Simulation summary

When gaseous Te(OMe)⁻ (singlet, anion of: methoxotellurium) is calculated with ωB97X-D3(BJ), the zero-point energy is 1.108 eV, the lowest harmonic wavenumber is 199 cm-1 and the highest harmonic wavenumber is 3003 cm-1.

When gaseous Mo(NtBu)F2⁺ (doublet, cation of: (tert-butylimido)difluoromolybdenum) is calculated with ωB97X-D3(BJ), the zero-point energy is 3.589 eV.

We ran ωB97X-D3(BJ) on gaseous HfCpMe2⁻ (singlet, anion of: (cyclopentadienyl)dimethylhafnium) and found that its zero-point energy is 4.055 eV.

We ran ωB97X-D3(BJ) on gaseous FeOBr2 (name: dibromooxoiron) and found that its zero-point energy is 0.120 eV.

We ran ωB97X-D3(BJ) on gaseous Hf(SiH3)(OMe)3⁻ (doublet, anion of: trimethoxo(silyl)hafnium) (remark: the ion is at best metastable) and found that its zero-point energy is 3.965 eV.

We ran ωB97X-D3(BJ) on gaseous MoCp2Me2 (name: bis(cyclopentadienyl)dimethylmolybdenum) and found that its zero-point energy is 6.726 eV.

When gaseous ICN⁻ (doublet, anion of: cyanogen iodide) is calculated with ωB97X-D3(BJ), the zero-point energy is 0.160 eV.

When gaseous PtF2⁻ (doublet, anion of: platinum difluoride) is calculated with ωB97X-D3(BJ), the zero-point energy is 0.084 eV.

We ran ωB97X-D3(BJ) on gaseous Nb(NEt2)2⁺ (triplet, rearranged, cation of: bis(diethylamido)niobium) and found that its zero-point energy is 7.616 eV.

When gaseous InMeF(dmp)⁺ (doublet, cation of: (3-dimethylaminopropyl)fluoro(methyl)indium) is calculated with ωB97X-D3(BJ), the zero-point energy is 5.608 eV.

When gaseous FeCl(CO)3 (name: tricarbonylchloroiron) is calculated with ωB97X-D3(BJ) (remark: a ground state's spin is unsure), the zero-point energy is 0.718 eV, the lowest harmonic wavenumber is 51 cm-1 and the highest harmonic wavenumber is 2246 cm-1.

When gaseous RuBr4⁻ (quartet, anion of: ruthenium tetrabromide) is calculated with ωB97X-D3(BJ) (remark: a ground state's spin is unsure), the zero-point energy is 0.086 eV, the lowest harmonic wavenumber is 23 cm-1 and the highest harmonic wavenumber is 282 cm-1.